ScInAlGaO6 (#146)
functional: MACE-MPA-0 (machine-learned potential)
ΔE_f: -2.60 eV per atom

YAl3N4 (Cmmm)
functional: LDA
remark: doubtful: it includes the strain energy of another functional's geometry
ΔE_f: -1.48 eV per atom

CsRbSnCl6 (F-43m)
functional: GGA-PBEsol
ΔE_f: -1.59 eV per atom

YSc2In2N5 (Imm2)
functional: MACE-MPA-0 (machine-learned potential)
ΔE_f: -0.99 eV per atom

HfSnS4 (#10)
functional: LAK
remark: doubtful: it includes the strain energy of another functional's geometry
ΔE_f: -1.12 eV per atom

HfTiS2Se2 (#6)
functional: rev-vdW-DF2
ΔE_f: -1.46 eV per atom

In2Al8P5SbAs4 (#8)
functional: r²SCAN
ΔE_f: -0.56 eV per atom

WCrSi4 (#65)
functional: LDA
ΔE_f: -0.41 eV per atom